Computed values

formula  space group  method  result
MgPd₂Sn  #123  DFT-r2SCAN  volume per atom 16.8 Å^3/atom
Sc6AuP2Se3  C2/m  DFT-r2SCAN  D(EF) with spin-orbit interaction 0.45 per eV per atom
Ca2MgBi2  Ibam  r²SCAN+rVV10  magnitude of e²qQ/h at the Mg site 2.57 MHz; max. NQR freq. (Mg) 0.713 MHz; principal component of the electric field gradient at the bismuth site 19.5 ×10²¹ V/m²; quadrupole asymmetry parameter for bismuth 0.53; magnitude of e²qQ/h at the Bi site 199 MHz; max. NQR freq. (Bi) 32.3 MHz
Er₃Pd₈Sb₄  #225  DFT-r2SCAN  ε2 at 3 eV excluding the intraband (Drude) term 11; ε2 at 5 eV excluding the intraband (Drude) term 6.6
Ca₃Au₆Zn₅  #59  DFT-r2SCAN  electronic density of states at the Fermi level N(EF) 0.38 per eV per atom
In₂GaF₅  #107  r²SCAN+rVV10  elastic shear modulus 4.0 GPa; Young's modulus (Y) 11.1 GPa; Poisson ratio 0.38; calculated density 4.33 g/cc; hydrostatic bulk modulus 15.7 GPa; A^U 0.07
TiRhPtSn  #119  DFT-r2SCAN  D(EF) with spin-orbit interaction 0.31 per eV per atom
ordered KCd₀.₅Zn₀.₅Cl₃  #148  r²SCAN+rVV10 shifted to the HSE06 gap  zero-frequency electronic refractive index 1.78; ε_inf 3.17; refractive index at a wavelength of 589 nm 1.81; long-wavelength Δn 0.012; 589 nm birefringence 0.012; νd 32
Ni₅PdPt₆  #71  DFT-r2SCAN  average net Bader charge per Ni atom 0.45 e; average net Bader charge per Pd atom 0.03 e; average net Bader charge per Pt atom -0.38 e
ZrTi3N4  Cmmm  DFT-r2SCAN  incompressibility 282 GPa
Mg₂Ir₂B  #71  DFT-r2SCAN  product of resistivity and electron mean free path along the least favourable axis 21.6 ×10⁻¹⁶ Ω m²
Be2MnI8  C2/m  r²SCAN+U+rVV10  D(EF) with spin-orbit interaction 0.49 per eV per atom